At the r2SCAN+rVV10//rev-vdW-DF2 level, SiH3Cl on Si-terminated NiSi2(111) with a preadsorbed CH2CHCH2 density of 5.2 × 10¹⁴ cm⁻² (slab area 1.15 × 10⁻¹⁴ cm² per cell) (remark: the same calculation in rev-vdW-DF2 missed its lab check on clean surfaces; the surface itself rearranges; the layer has a lower arrangement that the search missed; the search may have missed a lower arrangement of the layer) shows a ΔE_ads (negative for stable adsorption) of -0.31 eV and a weakening of adsorption relative to the clean surface (positive if weaker) of -0.01 eV. At the r2SCAN+rVV10 level, dicobalt hexacarbonyl tert-butylacetylene adsorbed on Si(111), with one Cl on each top Si atom (not dissociated, surface concentration 0.87E14 cm-2) (remark: not checked against measurements) shows a binding energy to the surface (negative if bound) of -0.72 eV. According to rev-vdW-DF2, SiH4 on Si-terminated Mo3Si(110) with a preadsorbed PF3 density of 3.7 × 10¹⁴ cm⁻² (slab area 1.35 × 10⁻¹⁴ cm² per cell) (remark: this method missed its lab check on clean surfaces; the layer rearranges into a higher form than its reference, and a lower one may exist) has a ΔE_ads (negative for stable adsorption) of -1.02 eV and a weakening of adsorption relative to the clean surface (positive if weaker) of 0.37 eV. At the optB88-vdW//rev-vdW-DF2 level, TaF5 on Al3Ta(110) with Al termination and an I precoverage of 2.9 per nm² (slab area 1.4 × 10⁻¹⁴ cm² per cell) (remark: the same calculation in rev-vdW-DF2 missed its lab check on clean surfaces; an adsorbed state may be short-lived) shows a ΔE_ads (negative for stable adsorption) of -2.22 eV and a weakening of adsorption relative to the clean surface (positive if weaker) of 0.12 eV. At the r2SCAN+rVV10//rev-vdW-DF2 level, RuO4 on Ru/Si-terminated CsCl-type RuSi(110) precovered with 6.2 Cl atoms per square nanometre (slab area 0.97 × 10⁻¹⁴ cm² per cell) (remark: the same calculation in rev-vdW-DF2 missed its lab check on clean surfaces; the surface itself rearranges; the layer rearranges into a higher form than its reference, and a lower one may exist; the search may have missed a lower arrangement of the layer) shows a ΔE_ads (negative for stable adsorption) of -4.75 eV and a weakening of adsorption relative to the clean surface (positive if weaker) of 0.69 eV. According to r2SCAN+rVV10, EtSH adsorbed on graphite(0001) (coverage 0.77 per nm², intact) (remark: not checked against measurements) has a binding energy to the surface (negative if bound) of -0.36 eV. At the RPBE//rev-vdW-DF2 level, Ni(iPr-dad)2 adsorbed on Ni/Si-terminated NiSi(111) precovered with 2.6 H per nm² (1.54 nm² cell, iPr-dad: 1,4-diisopropyl-1,4-diazabutadiene) (remark: the same calculation in rev-vdW-DF2 missed its lab check on clean surfaces) shows a ΔE_ads (negative for stable adsorption) of 0.55 eV. According to r2SCAN+rVV10, CF2 on GaAs(110) with OH on all top Ga sites and H on all top As sites, one per site (not dissociated, surface concentration 0.74E14 cm-2) (remark: not checked against measurements; the surface is metastable, as it has a lower form; at best metastable, as a reacted form is lower in r2SCAN+rVV10; a bond of the surface opens) has a binding energy to the surface (negative if bound) of -1.21 eV. According to r2SCAN+rVV10//rev-vdW-DF2, NiCl2 on Ni-terminated δ-Ni2Si(100) (b < a < c setting) with 5.7 I nm⁻² preadsorbed (slab area 1.05 × 10⁻¹⁴ cm² per cell) (remark: the same calculation in rev-vdW-DF2 missed its lab check on clean surfaces; it may split as it lands) has a ΔE_ads (negative for stable adsorption) of -3.63 eV and a weakening of adsorption relative to the clean surface (positive if weaker) of 0.06 eV. According to rev-vdW-DF2, Si2Cl6 adsorbed on Co/Si-terminated CoSi(100) precovered with 1.9 (Cp) per nm² (1.56 nm² cell) (remark: this method missed its lab check on clean surfaces) has a ΔE_ads (negative for stable adsorption) of -1.92 eV. According to r2SCAN+rVV10//rev-vdW-DF2, adsorbed SiH3CH3 on tetragonal MoSi2(112) (Si termination, 19.4 Mo/nm² preadsorbed) (slab area 1.24 × 10⁻¹⁴ cm² per cell) (remark: the same calculation in rev-vdW-DF2 missed its lab check on clean surfaces; an adsorbed state may be short-lived; it may split as it lands) has a ΔE_ads (negative for stable adsorption) of -2.40 eV. According to r2SCAN+rVV10//rev-vdW-DF2, HI on (CH3)3CN-precovered Mo(110) (2.9 (CH3)3CN/nm²) (slab area 1.75 × 10⁻¹⁴ cm² per cell) (remark: the same calculation in rev-vdW-DF2 missed its lab check on clean surfaces) has a ΔE_ads (negative for stable adsorption) of -0.77 eV. At the HSE06-D3//r2SCAN+rVV10 level, Cl2 on GaN(0001) with 75% of top Ga sites capped by OH and 25% by H2O (not dissociated, surface concentration 0.95E14 cm-2) (remark: not checked against measurements; the slab has an unscreened polarization field; the surface is metastable, as it has a lower form) shows a binding energy to the surface (negative if bound) of -0.35 eV. According to RPBE//rev-vdW-DF2, Rh(C2H4)2(acac) adsorbed on the (111) facet of rhodium precovered with 7.6 CO per square nanometre (1.57 nm² cell, acac: acetylacetonate) (remark: the same calculation in rev-vdW-DF2 missed its lab check on clean surfaces) has a ΔE_ads (negative for stable adsorption) of 2.56 eV. At the rev-vdW-DF2 level, Ir(acac)3 adsorbed on Al-precovered Ir(211) (4.4 Al/nm²) (1.82 nm² cell, acac: acetylacetonate) (remark: this method missed its lab check on clean surfaces) shows a ΔE_ads (negative for stable adsorption) of -2.97 eV and a weakening of adsorption relative to the clean surface (positive if weaker) of 0.26 eV. According to rev-vdW-DF2//r2SCAN+rVV10, ZrCl4 adsorbate on NH2/NH-terminated β-Si3N4(10-10) (4.5 NH2 nm⁻², 4.5 NH nm⁻²) (not dissociated, surface concentration 0.76E14 cm-2) (remark: not checked against measurements) has a binding energy to the surface (negative if bound) of -1.88 eV. At the RPBE//rev-vdW-DF2 level, CH3 adsorbed on Si-terminated PtSi(011) (axes b < a < c) precovered with 4.4 PF3 per nm² (slab area 1.58 × 10⁻¹⁴ cm² per cell) (remark: the same calculation in rev-vdW-DF2 missed its lab check on clean surfaces; the layer rearranges into a lower form than its reference; an adsorbed state may be short-lived; the search may have missed a lower arrangement of the layer) shows a ΔE_ads (negative for stable adsorption) of -2.21 eV and a weakening of adsorption relative to the clean surface (positive if weaker) of 0.45 eV. According to optB88-vdW//rev-vdW-DF2, ScCp2Cl adsorbed on Al/Sc-terminated Al3Sc(111) precovered with 3.4 CH3CH(CH2)CH3 per nm² (2.03 nm² cell) (remark: the same calculation in rev-vdW-DF2 missed its lab check on clean surfaces) has a ΔE_ads (negative for stable adsorption) of -0.79 eV. According to optB88-vdW//rev-vdW-DF2, atomic chlorine adsorbed on the Si-terminated (10-12) surface of NbSi2 with 3.9 preadsorbed SiCl per nm² (slab area 1.53 × 10⁻¹⁴ cm² per cell) (remark: the same calculation in rev-vdW-DF2 missed its lab check on clean surfaces) has a ΔE_ads (negative for stable adsorption) of -3.28 eV and a weakening of adsorption relative to the clean surface (positive if weaker) of 0.39 eV. At the rev-vdW-DF2 level, Al(acac)I2 adsorbed on Al/Cu-terminated η2-CuAl(001) (axes b < c < a) (acac: acetylacetonate) (remark: this method missed its lab check; some starts fell apart, so it may be short-lived) shows a ΔE_ads (negative for stable adsorption) of -2.37 eV and a formation energy relative to Al(s), CH4(g), H2O(g), HI(g) and H2(g) of -0.96 eV. According to RPBE-D3//r2SCAN+rVV10, adsorbed NH2 on clean GaSb(110) (not dissociated, surface concentration 0.63E14 cm-2) (remark: the same calculation in r2SCAN+rVV10 missed its lab check) has a binding energy to the surface (negative if bound) of -1.91 eV. At the ωB97M-V//r2SCAN+rVV10 level, ZnEt2 adsorbed on fluorinated α-Al2O3(0001), with 5.1 terminal F and 5.1 bridging F per nm² (not dissociated, surface concentration 0.73E14 cm-2) (remark: not checked against measurements; at best metastable, as a reacted form is lower in r2SCAN+rVV10; a bond of the surface opens) shows a binding energy to the surface (negative if bound) of -0.75 eV. According to optB88-vdW//rev-vdW-DF2, (CH3)3CNH2 adsorbed on a Ru(0001) slab already carrying 3.1 Me-amd per nm² (1.59 nm² cell, Me-amd: N,N'-dimethylacetamidinate) (remark: the same calculation in rev-vdW-DF2 missed its lab check on clean surfaces) has a ΔE_ads (negative for stable adsorption) of -0.52 eV. According to HSE06-D3//r2SCAN+rVV10, CH4 adsorbed on fluorinated bixbyite In2O3(111) with 10.1 F per nm² (not dissociated, surface concentration 0.56E14 cm-2) (remark: not checked against measurements; one of several forms of this termination) has a binding energy to the surface (negative if bound) of -0.27 eV.